Computed values

Q: What does r²SCAN give for the (10-10) surface of MoNi3 [P63/mmc] (4.3 Å film)?
A: The E_vac − E_F is 4.8 eV.

Q: What does MGGAC give for the (100) face of MgPdGa [#62] (11.6 Å film)?
A: The E_vac − E_F is 3.8 eV.

Task: estimate the r²SCAN result for the (11-20) face of Ti2PdN [#194] (4.4 Å film).
Answer: E_vac − E_F 3.7 eV

Q: What does LDA give for the (110) surface of MnFe2Ge [Fm-3m] (7.9 Å film) (remark: doubtful)?
A: The E_vac − E_F is 5.0 eV.